Computed values

MgHg3Se3Te (P3m1), -1.5% biaxial strain in the (11-20) plane by GGA-PBEsol → average volume per atom 29 Å³/atom
Ba2Y2Ge2O (I4/mmm) by rMS-RPBEl → average volume per atom 28 Å³/atom
Au6In2SnSb (Pmm2, No. 25) by PET-OMat-S (machine-learned potential) (remark: without LO-TO splitting) → highest phonon wavenumber at q = 0 (without LO–TO splitting) 147 cm-1
Cd3Y3AgCuZn (P-6, No. 174) by SCAN → calculated E_gap 0.0 eV